| Crystal | Symmetry | System | Theory | Remark | Result |
|---|---|---|---|---|---|
| HfRhNiZn | I-4m2 | - | mBEEF | - | electronic density of states near the Fermi level (within about 0.2 eV) 0.317 states/eV per atom; avg. Fermi velocity vF 6.186 10⁵ m/s |
| Co2AlGe | P4/mmm | on the lattice of Co2AlSi | optB88-vdW | - | electronic density of states near the Fermi level (within about 0.2 eV) 0.408 states/eV per atom; avg. Fermi velocity vF 4.319 10⁵ m/s; spin polarisation of the electronic states near the Fermi level 13.63 %; maximum local spin moment 0.596 μB |
| V2MoRh | P4/mmm | - | MS-B86bl | - | electronic density of states near the Fermi level (within about 0.2 eV) 1.125 states/eV per atom; avg. Fermi velocity vF 3.024 10⁵ m/s |
| Ba2Al3Sn | Pmm2 | on the lattice of Ba2Ga3Sn | HSE06 | - | electronic density of states near the Fermi level (within about 0.2 eV) 0.404 states/eV per atom |
| ScZn2 | P6/mmm | -3% biaxial strain in the (0001) plane, other dimensions held | OFR2 | - | electronic density of states near the Fermi level (within about 0.2 eV) 0.577 states/eV per atom; avg. Fermi velocity vF 5.186 10⁵ m/s; strain energy per atom 28.54 meV per atom; half-trace of the in-plane stress tensor (compression negative) -9.330 GPa |
| TaPt5 | C2/m | biaxially strained by -1.5% in the (001) plane | r2SCAN | - | electronic density of states near the Fermi level (within about 0.2 eV) 0.595 states/eV per atom; strain energy per atom 7.492 meV per atom; half-trace of the in-plane stress tensor (compression negative) -5.361 GPa |
| TaMo2SiC4 | P3m1 | - | PBEsol | - | electronic density of states near the Fermi level (within about 0.2 eV) 0.123 states/eV per atom; isotropic shear modulus μ (Hill approximation) 71.30 GPa; Hill-averaged Young's modulus 193.4 GPa; second-order elastic constant C11 357.9 GPa; second-order elastic constant C12 277.0 GPa; second-order elastic constant C13 130.7 GPa |
| LaCr2Si2C | P4/mmm | +1% axial strain along [001] at fixed cross-section | rMS-RPBEl | - | electronic density of states near the Fermi level (within about 0.2 eV) 0.561 states/eV per atom; strain energy per atom 1.295 meV per atom; axial stress under uniaxial loading (tensile positive) 2.800 GPa |
| MgGa2 | R32 | - | r2SCAN+rVV10 | - | electronic density of states near the Fermi level (within about 0.2 eV) 0.329 states/eV per atom |
| HfTaNb2C2 | P3m1 | - | r2SCAN | - | electronic density of states near the Fermi level (within about 0.2 eV) 0.575 states/eV per atom; intraband plasma frequency ωp (isotropic average) 3.372 eV; intraband plasma frequency ωp (E ∥ ab) 3.364 eV; intraband plasma energy for polarisation parallel to the c axis 3.388 eV; ρ0λ averaged over transport directions 14.32 10⁻¹⁶ Ω m²; in-plane ρλ product 14.65 10⁻¹⁶ Ω m² |
| Os3As2 | P-3m1 | - | PBEsol | - | electronic density of states near the Fermi level (within about 0.2 eV) 0.708 states/eV per atom |
| GeSbTe3 | R3m | - | rVV10 | - | electronic density of states near the Fermi level (within about 0.2 eV) 0.630 states/eV per atom |
| TiNiGa | P-62m | biaxially strained by -0.5% in the (10-10) plane | PBEsol | - | electronic density of states near the Fermi level (within about 0.2 eV) 0.665 states/eV per atom; strain energy per atom 0.560 meV per atom; half-trace of the in-plane stress tensor (compression negative) -1.418 GPa |
| Y2AgGe | Amm2 | - | r2SCAN-L | - | electronic density of states near the Fermi level (within about 0.2 eV) 0.649 states/eV per atom; avg. Fermi velocity vF 2.755 10⁵ m/s |
| Sc2N | I41/amd | - | HSE06 | - | electronic density of states near the Fermi level (within about 0.2 eV) 0.747 states/eV per atom |
| Nb5Fe | Cmmm | - | WC | - | electronic density of states near the Fermi level (within about 0.2 eV) 0.778 states/eV per atom |
| VMoSi3Ge | Cm | - | WC | - | electronic density of states near the Fermi level (within about 0.2 eV) 0.361 states/eV per atom |
| Ga4BSb5 | R3m | - | PBEsol | - | electronic density of states near the Fermi level (within about 0.2 eV) 0.040 states/eV per atom; isotropic shear modulus μ (Hill approximation) 34.09 GPa; Hill-averaged Young's modulus 85.43 GPa; second-order elastic constant C11 104.0 GPa; second-order elastic constant C12 35.33 GPa; second-order elastic constant C13 29.18 GPa |
| CaZn2SiAs | I4mm | - | PBEsol | - | electronic density of states near the Fermi level (within about 0.2 eV) 0.310 states/eV per atom; second-order elastic constant C11 121.2 GPa; second-order elastic constant C12 28.43 GPa; second-order elastic constant C13 55.12 GPa; second-order elastic constant C33 94.29 GPa; second-order elastic constant C44 -0.22 GPa |
| Al2Cu | Pmmm | - | HSE12s | doubtful: it relaxed to a cell whose proportions differ from the given one's by over 8% | electronic density of states near the Fermi level (within about 0.2 eV) 0.280 states/eV per atom |
| Ta3In | Pm-3n | - | r2SCAN | - | electronic density of states near the Fermi level (within about 0.2 eV) 1.383 states/eV per atom |
| CoPdCu2N | P4/mmm | - | SCAN+rVV10 | doubtful | electronic density of states near the Fermi level (within about 0.2 eV) 0.634 states/eV per atom |
| NiAu3 | I4/mmm | - | OFR2 | - | electronic density of states near the Fermi level (within about 0.2 eV) 0.577 states/eV per atom; relative total energy (P4/mmm phase taken as zero) 41.24 meV per atom |
| NiGeN2 | P63/mmc | - | OFR2 | - | electronic density of states near the Fermi level (within about 0.2 eV) 0.309 states/eV per atom |
| ZrNiCu | I4mm | - | HSE06 | doubtful: the k-mesh, or the interpolation on it, may be too coarse | electronic density of states near the Fermi level (within about 0.2 eV) 0.337 states/eV per atom; avg. Fermi velocity vF 5.691 10⁵ m/s |
| YAu2Sn | I4/mmm | - | r2SCAN-L | - | electronic density of states near the Fermi level (within about 0.2 eV) 0.341 states/eV per atom; avg. Fermi velocity vF 9.975 10⁵ m/s |
| MgTaCo2 | P4/mmm | biaxially strained by -0.8% in the (001) plane | r2SCAN | - | electronic density of states near the Fermi level (within about 0.2 eV) 0.465 states/eV per atom; avg. Fermi velocity vF 3.925 10⁵ m/s; spin polarisation of the electronic states near the Fermi level 44.47 %; maximum local spin moment 0.991 μB; strain energy per atom 1.828 meV per atom; half-trace of the in-plane stress tensor (compression negative) -2.550 GPa |
| ZrTiZn | P4/mmm | - | r2SCAN | - | electronic density of states near the Fermi level (within about 0.2 eV) 0.950 states/eV per atom; intraband plasma frequency ωp (isotropic average) 3.463 eV; intraband plasma frequency ωp (E ∥ ab) 3.780 eV; intraband plasma energy for polarisation parallel to the c axis 2.724 eV; ρ0λ averaged over transport directions 12.83 10⁻¹⁶ Ω m²; in-plane ρλ product 10.93 10⁻¹⁶ Ω m² |
| AlMo5 | Cmmm | - | optB86b-vdW | - | electronic density of states near the Fermi level (within about 0.2 eV) 0.806 states/eV per atom |
| CoNiTe2O2 | P4mm | biaxially strained by -1.2% in the (001) plane | LDA+U | - | electronic density of states near the Fermi level (within about 0.2 eV) 0.665 states/eV per atom; spin polarisation of the electronic states near the Fermi level 0.75 %; maximum local spin moment 2.083 μB |
| Mg3SnS4 | P4/mmm | - | PBEsol | - | electronic density of states near the Fermi level (within about 0.2 eV) 0.023 states/eV per atom |
| TaNbW6 | P4/mmm | - | HISS | - | electronic density of states near the Fermi level (within about 0.2 eV) 0.284 states/eV per atom |